CsRbAgBiBr6 in P4mm, no. 99
functional: PBEsol
density ρ: 4.705 g/cm³
average nearest-neighbor distance: 2.963 Å
a-axis lattice constant: 5.600 Å
lattice parameter c: 11.42 Å
Cs–neighbour distance averaged over the 17 closest atoms: 4.149 Å
Rb–neighbour distance averaged over the 17 closest atoms: 4.195 Å

Ga6AsP3Sb2 in P1, no. 1
functional: PBEsol
density ρ: 4.984 g/cm³
average nearest-neighbor distance: 2.407 Å
a-axis lattice constant: 6.968 Å
cell length b: 6.969 Å
lattice parameter c: 6.971 Å
As–neighbour distance averaged over the 4 closest atoms: 2.456 Å

D022 NbAl3 in I4/mmm
functional: PBE
density ρ: 4.513 g/cm³
average nearest-neighbor distance: 2.723 Å
Al–neighbour distance averaged over the 12 closest atoms: 2.835 Å
experiment: NbAl3 (DO22, I4/mmm): density 4.5 g/cm³ (approximate)

ordered Mg0.75Zn0.25Sn0.5Ge0.5N2 in P1, no. 1
functional: PBE
density ρ: 5.023 g/cm³
average nearest-neighbor distance: 1.981 Å
a-axis lattice constant: 5.385 Å
cell length b: 5.724 Å
lattice parameter c: 6.789 Å
Zn–neighbour distance averaged over the 4 closest atoms: 2.061 Å